An O atom (bonded to 2 In, 1 Ga and 1 Zn at 1.85 to 2.31 Å) in amorphous InGaZnO4 (cooled at 270 K/ps) (defect-free, quenched sample 7) was studied in r²SCAN with semicore states (remark: such values missed their lab check; a learned potential made the glass), where its quadrupole coupling C_Q of ¹⁷O equals 3.72 MHz.

Within LC-ωPBE-D3(BJ)/SMD//B3LYP-D4, HF-mediated Y–O bond scission in the Y2O3 model cluster Y(OH)2(H2O)-OY(OH)2(H2O) in water (with 3 more explicit water molecules and 1 mol dm⁻³ etchant, entering group attaches to the metal first, not the most favourable route found) (remark: this method missed its lab check; the metal has fewer neighbors than in many solids, so may react far more easily than its film; the metal may hold too few waters; ωB97M-V's barriers on metals are below measured ones; forms with a further bridge, which can be much lower, were left out) is found to have a Gibbs energy barrier at 25 °C (largest rise from the reactants or any minimum reached first) of 35.3 kJ/mol.

Within rev-vdW-DF2//r²SCAN+rVV10, the reaction Ga(acac)* + F* + Sn(acac)2(g) → Ga(acac)2* + SnF(acac)(g) at the added Ga atom (originally bonded to 6 F) on GaF3(01-12) with a single GaF3 unit added (2.01 nm² supercell) (remark: not checked against measurements; a state may be metastable) is found to have a reaction energy of the ligand's uptake of -1.10 eV.

Within rev-vdW-DF2, Si2H6 adsorbed on the Si-terminated HfSi(210) surface (b < c < a) (remark: this method missed its lab check on binding energies) is found to have a harmonic free energy of adsorption at 10 Pa (200 °C) of -0.40 eV, a harmonic free energy of adsorption at 10 Pa (300 °C) of -0.13 eV and a harmonic free energy of adsorption at 10 Pa (400 °C) of 0.14 eV.

The reaction OH* + PhCOOH → C7H5O2* + H2O (PhCOOH = benzoic acid) on a-HfO2 (6.7 OH/nm²) (1.19 nm² periodic slab, gas held at 10 Pa) was studied in transition-state theory on ωB97M-V//r²SCAN+rVV10 (remark: r2SCAN+rVV10 missed its lab check on sticking probabilities; no saddle was found; one patch of a glass that a learned potential made; other bonds change too; the product can fall back, so it assumes a further step that takes 1 s; with estimated vibrations), where its log10 of the net rate per site in s⁻¹, ignoring competing reactions (150 °C) equals -1.4, its log10 of the net rate per site in s⁻¹, ignoring competing reactions (250 °C) equals -0.9, its log10 of the net rate per site in s⁻¹, ignoring competing reactions (350 °C) equals 1.0 and its log10 of the net rate per site in s⁻¹, ignoring competing reactions (450 °C) equals 1.2.

Within rev-vdW-DF2//r²SCAN+rVV10, an inhibitor layer of bis(dimethylamino)dimethylsilane (bound by SiMe2(NMe2)2 → SiC6H17N2* + ½ H2) on bare copper(111) (surface cell area 1.48 nm²) (remark: r2SCAN+rVV10 missed its lab check on layers' densities and losses; the full layer is unfavourable at 200 °C and 100 Pa; this layer may not form) is found to have a saturation coverage (until sites run out or further molecules gain over 0.5 eV less than the first) of 2.7 molecules per nm².

Within rev-vdW-DF2, the BH3/Rh(111) adsorption system (remark: this method missed its lab check) is found to have an adsorption energy (negative if bound) of -2.69 eV.

Within r²SCAN+rVV10, the short-circuited Ru(0001)/Pca2_1-Hf0.5Zr0.5O2(111)/Ru(0001) heterostructure (6 cation planes thick, ordered alloy, hcp Ru strained to fit the film, abrupt single-domain model, polarization counted from cubic fluorite, polarized from bottom to top, with one O vacancy just under cation plane 2 from the bottom (by its place in the cubic fluorite), on a site that is threefold in the bulk, one per 45 Å², neutral cell) (remark: not checked against measurements; the defect is spread over several sites) is found to have a vacancy formation energy (relative to O2 at 0 K, uncorrected) of 5.25 eV, a number of electrons that the defect gives the bottom electrode's own atoms (Bader) of 0.88 and a number of electrons that the defect gives the top electrode's own atoms (Bader) of 0.02.

LuOs3B2 in P6/mmm (crystal structure from r2SCAN) was studied in r²SCAN with spin–orbit coupling + Boltzmann transport with a constant relaxation time (remark: the same calculation in r2SCAN missed its lab check on Hall coefficients for a constant mean free path; the mean Hall coefficient's sign depends on the scattering that is assumed), where its ordinary weak-field Hall coefficient at 295 K (negative if electron-like) (field along a) equals 1.91 ×10⁻¹⁰ m³/C, its ordinary weak-field Hall coefficient at 295 K (negative if electron-like) (field along c) equals -0.956 ×10⁻¹⁰ m³/C and its ordinary weak-field Hall coefficient at 295 K (negative if electron-like) (averaged over directions) equals 0.952 ×10⁻¹⁰ m³/C.

The reaction B-C + H2O → B-OH + H-C of one molecule with one B-C bond in H-containing amorphous SiBCN (8 at.% H, simulated as Si28B24N54C8H10) (at one 1.6 Å bond picked as typical, with the attacked B bonded to 2 N and 1 C, and the leaving C to 4 B at angles of 108°, 118° and 119° to the bond, with the molecule beside it, before it reacts) was studied in r²SCAN+rVV10 (remark: the glass is a bond-switching model), where its distance from the attacked B to the leaving C equals 1.60 Å, its distance from the attacked B to the molecule's O equals 3.32 Å, its distance from the molecule's O to the transferred H equals 0.97 Å and its distance from the leaving C to the transferred H equals 3.11 Å.

Within PBEsol on r²SCAN+rVV10 geometries, the Fe_Ti–V_O defect complex at the 180° (100) domain wall in tetragonal PbTiO3 (coherently strained to SrTiO3 in the ab plane, complex in the +1 charge state occupying (0.5, 0.5, 0.5) and (0.5, 0.5, 0) of the nonpolar parent structure, one every 65 Å² of wall, wall moves with no bowing or kinks allowed) (remark: not checked against measurements; the defect partly reverses its neighbours; uncorrected for its images' field, which can attract the wall) is found to have a barrier for the wall to step through the defect (easier direction) of 0.189 eV, a barrier for the wall to step through the defect (harder direction) of 0.191 eV, a highest overall climb for the wall to pass the defect (easier direction) of 0.478 eV and a highest overall climb for the wall to pass the defect (harder direction) of 0.577 eV.

A Si atom (bonded to O and 3 C) of intact adsorbed SiMe3(OH) on clean Si(100)-p(2×2) with buckled dimers (adsorbed at a surface density of 0.85 × 10¹⁴ per cm²) was studied in PBEsol ΔSCF on r²SCAN+rVV10 geometries (remark: its lab check passed, but had no case like this; at best metastable, as a reacted form is lower), where its core-level Si 2p3/2 binding energy (from the vacuum level of the adsorbate-free surface, calibrated to one measured line) equals 106.95 eV and its core-level Si 2p3/2 binding-energy shift (relative to the substrate's own line) equals 2.61 eV.

Within TASK on r²SCAN geometries, indium-doped SiGe (F-43m) with a dopant concentration of 3.7×10²⁰ atoms/cm³ (1.56% of the germanium replaced) (ordered alloy, periodic dopants in charge state q = 0, undoped lattice parameters from r2SCAN, w/o SOC) (remark: not checked against measurements) is found to have a Fermi level below the valence band edge (undoped host with as many holes in rigid bands) of 0.213 eV and a density of states at the Fermi level (undoped host with as many holes in rigid bands) of 2.7e+21 per eV per cm³.

The reaction Si-CH3 + H2 → Si-H + CH4 of one molecule with one Si-CH3 bond in porous OSG (SiCOH) with CH3/Si = 2/3 (Si27C18O45H54 cell) (molecule in place ahead of cleavage of one typical 1.84 Å bond, between the attacked Si center with 3 O and 1 C ligands and a leaving C connected to 3 H and 1 Si at 111, 111 and 111 degrees to that bond) was studied in r²SCAN+rVV10 (remark: the glass is a bond-switching model), where its distance from the attacked Si to the leaving C equals 1.84 Å, its distance from the attacked Si to the molecule's attacking H equals 3.94 Å, its distance from the molecule's attacking H to the transferred H equals 0.75 Å and its distance from the leaving C to the transferred H equals 3.25 Å.

H atom elimination from SnH2(AsH3) upon gas-phase electron capture to leave the SnH(AsH3)⁻ anion was studied in r²SCAN-D4//ωB97X-D3(BJ) (remark: not checked against measurements), where its thermochemical threshold energy at 0 K equals 1.64 eV.

Within r²SCAN, aluminum-doped 4H-SiC (P6_3mc) containing 1.3×10²¹ cm⁻³ of substitutional Al_C (2.78% of that sublattice) (periodic array of neutral dopants, site beside 4 Si (quasi-cubic), at the undoped r2SCAN lattice, site symmetry 3m) (remark: not checked against measurements; another form is close in energy, and other methods may prefer it) is found to have a mean linear lattice strain if the cell were freed of 0.834 %, a lattice strain along c if the cell were freed of 1.097 %, a lattice strain perpendicular to c if the cell were freed of 0.703 %, a linear lattice strain per dopant density of 6.21 Å³ and a theoretical change in the band gap from the dopants' lattice strain alone of -0.018 eV.

Within r²SCAN, an additional aluminum atom in the amorphous TeO2 matrix (E_F = (E_VBM + E_CBM)/2) (remark: not checked against measurements; a learned potential made the glass) is found to have a most stable charge state of 3 e.

Within r²SCAN+rVV10, the reaction Mo(MeCp)(CO)2(NO) → O* + C8H7MoNO2* (Mo(MeCp)(CO)2(NO) = dicarbonyl(methylcyclopentadienyl)(nitrosyl)molybdenum) on clean (001) surface of C54-TiSi2 (surface cell area 1.57 nm²) (remark: this method missed its lab check on barriers; other bonds change too; the adsorbed molecule has a nearly broken bond; the slab has a lower form) is found to have an activation barrier (from the adsorbed state) of 0.16 eV.

the Si–N bond-breaking reaction between HCl and Si(NH2)3-N(SiH3)2 (silicon nitride in the cluster approximation) under aqueous conditions (adduct-free direct pathway, 1 M etchant as a preformed complex, 3 added explicit waters) was studied in ωB97M-V/C-PCM//B3LYP-D4 (remark: this method missed its lab check; probably overstates the barrier, as another protonated group would leave first; ωB97M-V's Si-N barriers are far below those from measured etch rates), where its Gibbs energy barrier at 25 °C (largest rise from the reactants or any minimum reached first, even off the path) equals 175.0 kJ/mol and its log10 of the Eyring rate per bond in s⁻¹ (25 °C, 1 mol/L of preassociated etchant) equals -17.9.

H_{i} in BN in F-43m (defects of charge +1, ignoring scattering from mobile carriers) was studied in PBEsol (partly with r²SCAN force constants) + T-matrix and Boltzmann transport (remark: the same calculation in r2SCAN missed its lab check on dopants that give free carriers; the defect's scattering is probably a little low; from a small supercell, whose images affect the defect strongly; rough, as an atom is too loosely held to be harmonic), where its threshold defect concentration (lowering the lattice thermal conductivity at 300 K by 10%) equals 7.6e+18 cm⁻³ and its threshold defect concentration (lowering the lattice thermal conductivity at 300 K by 50%) equals 1.2e+20 cm⁻³.

Within HSE06 on r²SCAN geometries, a Ga atom (bonded to 5 O; to 4 O without the defect; 2.55 Å from the defect) at interstitial H (charge +1; as a hydroxyl; nearest metals Ga at 2.4 Å, Ga at 2.5 Å, Ga at 2.6 Å, Ga at 2.6 Å and Ga at 2.7 Å) in amorphous Ga2O3 (remark: such values missed their lab check; a learned potential made the glass) is found to have a quadrupole coupling C_Q of ⁷¹Ga of -21.9 MHz.

substitutional Al on Co sites at the Σ11 (113)[1-10] STGB in fluorite CoSi2 (2.13 solutes per nm² of boundary) was studied in r²SCAN + Landauer transport (remark: this method missed its lab check on pure metals' clean boundaries; may not be converged), where its specific resistance added to the clean boundary's equals 0.32 fΩ m², its specific resistance equals 2.31 fΩ m², its mean electron reflection probability equals 64.9 % and its Landauer conductance per area equals 0.2814 ×10¹⁵ S/m².

Within one-shot HSE06 on r²SCAN+rVV10 orbitals and geometries, the 6-cation-layer brookite TiO2(100) slab in vacuum (planes indexed in a 9.2 × 5.4 × 5.1 Å lattice, strained by -2% along both in-plane axes, bare surfaces) (remark: not checked against measurements; one-shot gaps come out too wide in this compound; the k-mesh can miss a band edge) is found to have an electron affinity (mean of both faces) of 4.43 eV and a theoretical band gap (counting any surface states) of 4.3 eV.

the gas-phase dissociation BCl2(dmae) → BCl(dmae) + Cl (dmae: 2-dimethylaminoethoxo) was studied in r²SCAN-D4//ωB97X-D3(BJ) (remark: not checked against measurements), where its bond dissociation energy at 0 K equals 4.97 eV.

Within r²SCAN, an O atom (bonded to 2 In and 1 Zn; 2.47 Å from the defect) at an O vacancy (charge +2; the missing O was bonded to 2 In and 2 Zn; nearest metals In at 2.2 Å, Zn at 2.2 Å, Zn at 2.2 Å, In at 2.3 Å and Zn at 3.6 Å) in amorphous In-Ga-Zn-O (In:Ga:Zn = 5:1:6) (remark: such values missed their lab check; a learned potential made the glass; includes a lasting rearrangement of the glass) is found to have a quadrupole coupling C_Q of ¹⁷O of 6.29 MHz and a field-gradient asymmetry η of 0.18.

the surface reaction Si2H6_ads → SiH3SiH2_ads + H_ads on Mo(110) with 4.5 × 10¹⁴ cm⁻² of preadsorbed N(CH3)2 (supercell area of 1.12 nm²) was studied in harmonic transition-state theory on optB88-vdW//rev-vdW-DF2 (remark: the same calculation in rev-vdW-DF2 missed its lab check on clean surfaces' barriers; the saddle is mainly another motion than the bond's breaking), where its log10 of the reaction probability per collision from the gas (300 °C, if the layer doesn't block it) equals -8.9.

Within transition-state theory on rev-vdW-DF2//r²SCAN+rVV10, the reaction [C7H17NO2Si]H* + Hf(NMe2)4 → [C7H17NO2Si]Hf(NMe2)3* + HNMe2 (Hf(NMe2)4 = tetrakis(dimethylamido)hafnium) at a full inhibitor layer of (3-aminopropyl)triethoxysilane (bound by APTES + H* → SiC7H18NO2* + C2H6O; 1.4 per nm²) on a-SiO2 (4.1 OH/nm²) (1.45 nm² periodic slab, gas held at 10 Pa) (remark: not checked against measurements; a higher saddle may lie on the way; one patch of a glass that a learned potential made; the slab has a lower form; with estimated vibrations) is found to have a log10 of the net rate per site in s⁻¹, ignoring competing reactions (150 °C) of -0.1, a log10 of the net rate per site in s⁻¹, ignoring competing reactions (250 °C) of -0.6 and a log10 of the net rate per site in s⁻¹, ignoring competing reactions (350 °C) of -0.9.

surface decomposition of TaF4* to TaF3* + F* on the Al termination of Al3Ta(110) was studied in harmonic transition-state theory on rev-vdW-DF2 (remark: this method missed its lab check on barriers), where its log10 of the forward rate constant in s⁻¹ (200 °C) equals 7.1, its log10 of the forward rate constant in s⁻¹ (300 °C) equals 8.1, its log10 of the forward rate constant in s⁻¹ (400 °C) equals 8.7 and its log10 of the backward rate constant in s⁻¹ (300 °C, per site at unit coverages) equals 10.4.

A Zn atom (bonded to 5 O; 2.31 Å from the defect) at interstitial H (charge -1; as a hydroxyl; nearest metals Zn at 2.3 Å, Zn at 2.3 Å, Zn at 2.5 Å, In at 2.7 Å and In at 3.1 Å) in amorphous In-Ga-Zn-O (In:Ga:Zn = 4:2:3) was studied in r²SCAN (remark: such values missed their lab check; a learned potential made the glass; it may ionize in a larger cell; metals trap two of the electrons, and in HSE06 such forms are almost never as stable as charge +1), where its quadrupole coupling C_Q of ⁶⁷Zn equals 10.8 MHz and its field-gradient asymmetry η equals 0.70.

Within scalar-relativistic Hartree-Fock, an isolated Mg⁰–Mn⁰ atom pair (spin-polarized (unrestricted), lowest state found) (remark: unlike r2SCAN's) is found to have a net number of unpaired spins (1.3 Å apart) of 5, a net number of unpaired spins (1.4 Å apart) of 5, a net number of unpaired spins (1.5 Å apart) of 5, a net number of unpaired spins (1.6 Å apart) of 5, a net number of unpaired spins (1.8 Å apart) of 7 and a net number of unpaired spins (2 Å apart) of 7.

The band of the rock of CH3 bonded to Si (mixed with the antisymmetric Si-C stretch of CH3 bonded to Si; the 3rd highest in wavenumber of 3 such; 2 modes per cell) at the reacting site after the step O-H* + SiMe3(NMe2) → O-SiMe3* + HNMe2 on hydroxylated MgO(111), with 13.1 bridging OH per nm² (0.9 nm² surface cell) was studied in r²SCAN+rVV10 (remark: the product may have lower forms), where its share of the named motion in the band equals 67 %.

Within transition-state theory with Eckart tunneling on PBE0-D3(BJ)//ωB97X-D3(BJ), the gas-phase reaction Al(CH3)3 + HI → Al(CH3)2I + CH4 (remark: the same calculation in ωB97M-V missed its lab check on rates) is found to have a log10 of the rate constant in cm³ molecule⁻¹ s⁻¹ (100 °C, high-pressure limit) of -12.0, a log10 of the rate constant in cm³ molecule⁻¹ s⁻¹ (200 °C, high-pressure limit) of -12.2, a log10 of the rate constant in cm³ molecule⁻¹ s⁻¹ (300 °C, high-pressure limit) of -12.3 and a log10 of the rate constant in cm³ molecule⁻¹ s⁻¹ (400 °C, high-pressure limit) of -12.3.